{"compound": "Al3SbTe3", "space_group": "R3m", "method": "r²SCAN", "magnetic moment [μB/atom]": 0.0}
{"compound": "HfN4Ti2", "space_group": "P-1", "method": "r²SCAN", "magnetic moment [μB/atom]": 0.0}
{"compound": "larnite (C2S)", "method": "r²SCAN", "magnetic moment [μB/atom]": 0.0}
{"compound": "Mg2ScV3N6", "space_group": "C2/m", "method": "r²SCAN", "remark": "the magnetic order is undecided", "magnetic moment [μB/atom]": 0.0}
{"compound": "Ba2Sb", "space_group": "I4/mmm", "method": "r²SCAN", "magnetic moment [μB/atom]": 0.0}
{"compound": "NbIn5Al", "space_group": "Cmcm", "method": "r²SCAN", "magnetic moment [μB/atom]": 0.0}
{"compound": "Cu2O6W", "space_group": "P-1", "method": "r²SCAN", "magnetic moment [μB/atom]": 0.1}
{"compound": "TiTa15Fe32Al16", "space_group": "Im-3m", "method": "r²SCAN", "magnetic moment [μB/atom]": 0.0}
{"compound": "Bi6Br6NiO12Sr5", "space_group": "Amm2", "method": "r2SCAN+rVV10", "magnetic moment [μB/atom]": 0.0}
{"compound": "GePt2Ti", "space_group": "Pmm2", "method": "r²SCAN", "magnetic moment [μB/atom]": 0.0}
{"compound": "TiO2 (titania)", "space_group": "P-31m", "method": "r2SCAN+U+rVV10", "magnetic moment [μB/atom]": 0.0}
{"compound": "H6LiTa2", "space_group": "R-3m", "method": "r²SCAN", "magnetic moment [μB/atom]": 0.0}
{"compound": "C3Sr2", "space_group": "C2/m", "method": "r²SCAN", "magnetic moment [μB/atom]": 0.0}
{"compound": "GeLi2Mn2O5", "space_group": "Cm", "method": "r²SCAN", "magnetic moment [μB/atom]": 0.0}
{"compound": "Sr2FeRuO6", "space_group": "C2/m", "method": "r²SCAN", "magnetic moment [μB/atom]": 0.0}
{"compound": "Fe3Au", "space_group": "Pm-3n", "method": "r²SCAN", "magnetic moment [μB/atom]": 2.2}
{"compound": "LaAuPb", "space_group": "F-43m", "method": "r²SCAN", "magnetic moment [μB/atom]": 0.0}
{"compound": "CaGaBr3", "space_group": "R-3c", "method": "r²SCAN", "magnetic moment [μB/atom]": 0.0}
{"compound": "Rh2RuTe6", "space_group": "Pnma", "method": "r2SCAN+rVV10", "magnetic moment [μB/atom]": 0.0}
{"compound": "Be17Mo2", "space_group": "R-3m", "method": "r²SCAN", "magnetic moment [μB/atom]": 0.0}
{"compound": "GdMo16O44", "space_group": "P1", "method": "r2SCAN+U", "magnetic moment [μB/atom]": 0.1}
{"compound": "BaO3V", "space_group": "I4/mmm", "method": "r2SCANh", "magnetic moment [μB/atom]": 0.2}
{"compound": "CaTiP2O6", "space_group": "P-1", "method": "r2SCAN+U", "magnetic moment [μB/atom]": 0.0}
{"compound": "AgMnPd4", "space_group": "P4/mmm", "method": "r²SCAN", "magnetic moment [μB/atom]": 0.0}
{"compound": "GeO6Tc2", "space_group": "C2/m", "method": "HSE", "magnetic moment [μB/atom]": 0.0}
{"compound": "Mo2O3 (molybdenum sesquioxide)", "space_group": "R-3c", "method": "r²SCAN", "magnetic moment [μB/atom]": 0.0}
{"compound": "F8GeHf", "space_group": "P21/c", "method": "r2SCAN+rVV10", "magnetic moment [μB/atom]": 0.0}
{"compound": "AlAu6Si", "space_group": "Pmc21", "method": "r²SCAN", "magnetic moment [μB/atom]": 0.0}
{"compound": "BaInO6PrTi", "space_group": "Pc", "method": "r²SCAN", "remark": "4f moments left out", "magnetic moment [μB/atom]": 0.0}
{"compound": "Zn3(PO4)2 (trizinc bis(orthophosphate))", "space_group": "P-1", "method": "r²SCAN", "magnetic moment [μB/atom]": 0.0}
{"compound": "Ni2TaTe2", "space_group": "Pnma", "method": "r2SCAN+rVV10", "magnetic moment [μB/atom]": 0.0}
{"compound": "CuSTeY", "space_group": "Pnma", "method": "r2SCAN+rVV10", "magnetic moment [μB/atom]": 0.0}